Calculated properties

crystal; system; method; remark; result
free pair of neutral aluminum and technetium atoms; lowest-lying state found, measured from the free-atom dissociation limit; scalar-relativistic MP2; "not checked against measurements; less sure, as one determinant describes the pair poorly"; interaction energy (1.5 Å apart) 9.328 eV
free pair of neutral calcium and niobium atoms; lowest-lying state found, measured from the free-atom dissociation limit; scalar-relativistic MP2; "not checked against measurements; less sure, as one determinant describes the pair poorly"; "interaction energy (2 Å apart) 1.938 eV; interaction energy (2.2 Å apart) 0.712 eV; interaction energy (2.4 Å apart) 0.000 eV"
free pair of neutral silicon and lanthanum atoms; lowest-lying state found, measured from the free-atom dissociation limit; scalar-relativistic LDA; not checked against measurements; "interaction energy (2 Å apart) -1.879 eV; interaction energy (2.2 Å apart) -3.421 eV"
free pair of neutral beryllium and vanadium atoms; lowest-lying state found, measured from the free-atom dissociation limit; scalar-relativistic ωB97M-V; not checked against measurements; "interaction energy (0.3 Å apart) 887.2 eV; interaction energy (0.35 Å apart) 608.3 eV; interaction energy (0.4 Å apart) 433.1 eV; interaction energy (0.45 Å apart) 319.1 eV; interaction energy (0.5 Å apart) 241.7 eV; interaction energy (0.6 Å apart) 144.6 eV"
free pair of neutral nickel and rubidium atoms; lowest-lying state found, measured from the free-atom dissociation limit; scalar-relativistic LDA; not checked against measurements; "interaction energy (0.6 Å apart) 926.4 eV; interaction energy (0.7 Å apart) 532.0 eV; interaction energy (0.8 Å apart) 297.0 eV; interaction energy (0.9 Å apart) 171.5 eV; interaction energy (1 Å apart) 102.3 eV; interaction energy (1.1 Å apart) 62.19 eV"
free pair of neutral zinc and lead atoms; lowest-lying state found, measured from the free-atom dissociation limit; scalar-relativistic Hartree-Fock; not checked against measurements; "interaction energy (0.8 Å apart) 532.5 eV; interaction energy (0.9 Å apart) 333.2 eV; interaction energy (1 Å apart) 212.3 eV"
free pair of neutral lithium and xenon atoms; lowest-lying state found, measured from the free-atom dissociation limit; scalar-relativistic Hartree-Fock; not checked against measurements; "interaction energy (0.8 Å apart) 99.84 eV; interaction energy (0.9 Å apart) 67.99 eV; interaction energy (1 Å apart) 48.09 eV; interaction energy (1.1 Å apart) 34.85 eV; interaction energy (1.2 Å apart) 25.51 eV; interaction energy (1.3 Å apart) 18.67 eV"
free pair of neutral silver and rhenium atoms; lowest-lying state found, measured from the free-atom dissociation limit; scalar-relativistic PBE0; "not checked against measurements; lacks spin-orbit coupling, which matters here"; "interaction energy (1.8 Å apart) 7.689 eV; interaction energy (2 Å apart) 2.514 eV; interaction energy (2.2 Å apart) 0.276 eV; interaction energy (2.4 Å apart) -0.621 eV"
free pair of neutral oxygen and krypton atoms; lowest-lying state found, measured from the free-atom dissociation limit; scalar-relativistic LDA; not checked against measurements; "interaction energy (1.6 Å apart) 0.322 eV; interaction energy (1.8 Å apart) -0.123 eV; interaction energy (2 Å apart) 0.200 eV; interaction energy (2.2 Å apart) -0.118 eV; interaction energy (2.4 Å apart) -0.237 eV; interaction energy (2.6 Å apart) -0.232 eV"
free pair of neutral hydrogen and lead atoms; lowest-lying state found, measured from the free-atom dissociation limit; scalar-relativistic Hartree-Fock; "not checked against measurements; lacks spin-orbit coupling, which matters here"; "interaction energy (1 Å apart) 12.41 eV; interaction energy (1.1 Å apart) 7.323 eV; interaction energy (1.2 Å apart) 3.960 eV; interaction energy (1.3 Å apart) 1.749 eV; interaction energy (1.4 Å apart) 0.319 eV; interaction energy (1.5 Å apart) -0.578 eV"
an isolated pair of neutral Rb and Os atoms; lowest electronic state found, relative to the separate atoms; scalar-relativistic r2SCAN; not checked against measurements; "interaction energy (0.8 Å apart) 594.9 eV; interaction energy (0.9 Å apart) 366.3 eV; interaction energy (1 Å apart) 228.5 eV"
free pair of neutral gold and thallium atoms; lowest-lying state found, measured from the free-atom dissociation limit; scalar-relativistic MP2; "not checked against measurements; lacks spin-orbit coupling, which matters here"; "interaction energy (2 Å apart) 1.440 eV; interaction energy (2.2 Å apart) -1.786 eV; interaction energy (2.4 Å apart) -2.939 eV"
an isolated pair of neutral B and Cs atoms; lowest electronic state found, relative to the separate atoms; scalar-relativistic ωB97M-V; "not checked against measurements; the basis may hold a barely bound electron too tightly"; "interaction energy (0.15 Å apart) 9032.7 eV; interaction energy (0.45 Å apart) 820.4 eV"
an isolated pair of neutral Ge and Cs atoms; lowest electronic state found, relative to the separate atoms; scalar-relativistic PBE0; not checked against measurements; "interaction energy (0.3 Å apart) 10319.8 eV; interaction energy (0.35 Å apart) 6995.8 eV; interaction energy (0.4 Å apart) 4884.1 eV; interaction energy (0.45 Å apart) 3433.6 eV; interaction energy (0.5 Å apart) 2488.3 eV; interaction energy (0.6 Å apart) 1408.7 eV"
free pair of neutral scandium and antimony atoms; lowest-lying state found, measured from the free-atom dissociation limit; scalar-relativistic LDA; not checked against measurements; "interaction energy (0.25 Å apart) 10929.9 eV; interaction energy (0.3 Å apart) 7107.3 eV; interaction energy (0.35 Å apart) 4788.6 eV; interaction energy (0.4 Å apart) 3357.6 eV; interaction energy (0.45 Å apart) 2435.2 eV; interaction energy (0.5 Å apart) 1818.7 eV"
an isolated pair of neutral Ar and Os atoms; lowest electronic state found, relative to the separate atoms; scalar-relativistic LDA; "not checked against measurements; lacks spin-orbit coupling, which matters here"; "interaction energy (1 Å apart) 136.3 eV; interaction energy (1.1 Å apart) 85.59 eV; interaction energy (1.2 Å apart) 54.51 eV; interaction energy (1.3 Å apart) 34.93 eV; interaction energy (1.4 Å apart) 22.38 eV; interaction energy (1.5 Å apart) 14.31 eV"
free pair of neutral helium and cobalt atoms; lowest-lying state found, measured from the free-atom dissociation limit; scalar-relativistic MP2; not checked against measurements; "interaction energy (0.6 Å apart) 67.08 eV; interaction energy (0.7 Å apart) 39.36 eV; interaction energy (0.8 Å apart) 23.34 eV; interaction energy (0.9 Å apart) 14.18 eV; interaction energy (1 Å apart) 8.591 eV; interaction energy (1.1 Å apart) 5.202 eV"
free pair of neutral carbon and silver atoms; lowest-lying state found, measured from the free-atom dissociation limit; scalar-relativistic r2SCAN; not checked against measurements; "interaction energy (0.15 Å apart) 9286.6 eV; interaction energy (0.2 Å apart) 5467.7 eV; interaction energy (0.25 Å apart) 3436.9 eV; interaction energy (0.3 Å apart) 2248.8 eV; interaction energy (0.35 Å apart) 1532.0 eV; interaction energy (0.4 Å apart) 1085.4 eV"
an isolated pair of neutral I and W atoms; lowest electronic state found, relative to the separate atoms; scalar-relativistic MP2; "not checked against measurements; lacks spin-orbit coupling, which matters here"; "interaction energy (1.2 Å apart) 132.1 eV; interaction energy (1.3 Å apart) 87.80 eV; interaction energy (1.4 Å apart) 58.71 eV; interaction energy (1.5 Å apart) 38.12 eV; interaction energy (1.6 Å apart) 24.39 eV; interaction energy (1.8 Å apart) 8.548 eV"
free pair of neutral strontium and tin atoms; lowest-lying state found, measured from the free-atom dissociation limit; scalar-relativistic CCSD(T); not checked against measurements; "interaction energy (0.9 Å apart) 360.8 eV; interaction energy (1 Å apart) 232.7 eV; interaction energy (1.1 Å apart) 155.5 eV; interaction energy (1.2 Å apart) 106.4 eV; interaction energy (1.3 Å apart) 73.77 eV; interaction energy (1.4 Å apart) 51.41 eV"
an isolated pair of neutral Ca and Se atoms; lowest electronic state found, relative to the separate atoms; scalar-relativistic CCSD(T); not checked against measurements; "interaction energy (1.6 Å apart) 10.96 eV; interaction energy (1.8 Å apart) 3.380 eV; interaction energy (2 Å apart) -0.463 eV; interaction energy (2.2 Å apart) -2.178 eV"
free pair of neutral helium and scandium atoms; lowest-lying state found, measured from the free-atom dissociation limit; scalar-relativistic r2SCAN; not checked against measurements; "interaction energy (2 Å apart) 0.499 eV; interaction energy (2.2 Å apart) 0.361 eV; interaction energy (2.4 Å apart) 0.272 eV; interaction energy (2.6 Å apart) 0.205 eV; interaction energy (2.8 Å apart) 0.151 eV; interaction energy (3 Å apart) 0.109 eV"
free pair of neutral boron and zinc atoms; lowest-lying state found, measured from the free-atom dissociation limit; scalar-relativistic r2SCAN; not checked against measurements; "interaction energy (0.35 Å apart) 851.8 eV; interaction energy (0.4 Å apart) 615.4 eV; interaction energy (0.45 Å apart) 451.3 eV; interaction energy (0.5 Å apart) 331.8 eV; interaction energy (0.6 Å apart) 179.8 eV; interaction energy (0.7 Å apart) 102.1 eV"
free pair of neutral palladium and xenon atoms; lowest-lying state found, measured from the free-atom dissociation limit; scalar-relativistic PBE0; not checked against measurements; "interaction energy (1.4 Å apart) 46.50 eV; interaction energy (1.5 Å apart) 29.88 eV; interaction energy (1.6 Å apart) 19.04 eV; interaction energy (1.8 Å apart) 7.251 eV; interaction energy (2 Å apart) 2.259 eV; interaction energy (2.2 Å apart) 0.307 eV"